When Be2CdZn2Se5 (R3m, No. 160) is calculated with HSE06 hybrid DFT, the computed band gap is 2.43 eV.

We ran r2SCAN meta-GGA on PtNi3 (R-3m, No. 166) and found that its formation energy is 0.02 eV/atom.